Computed values

formula & space group & functional & remark & result \\
\hline
CsNaLi2Sn2S4 & Cm & r²SCAN & - & directional harmonic mean hole mass ⟨1/m$_{h}$*⟩⁻¹ 1.382 m_0 \\
GaNbF6 & Fm-3m & r²SCAN & - & cell volume per atom 22.8 Å^3/atom \\
intermetallic NiAu$_{2}$In$_{4}$ & R$\bar{3}$m, No. 166 & optB86b-vdW & doubtful: it includes the strain energy of another functional's geometry & formation enthalpy -0.15 eV per atom \\
V4CN3 & P2/m & r2SCAN+SOC & - & average DOS within approximately ±0.2 eV of the Fermi level 0.518 states/eV per atom \\
HfNbS$_{2}$Te$_{2}$ & P3m1, No. 156 & optPBE-vdW & - & cell volume per atom 26.0 Å^3/atom \\
V$_{2}$InC (vanadium indium carbide) & P6$_{3}$/mmc, No. 194 & PBEsol & - & average DOS within approximately ±0.2 eV of the Fermi level 0.620 states/eV per atom \\
InGa$_{2}$N$_{2}$As & Cm, No. 8 & HSE12 & - & cell volume per atom 15.8 Å^3/atom \\
MgCuZn2 & I4/mmm & HSE12 & - & cell volume per atom 15.0 Å^3/atom \\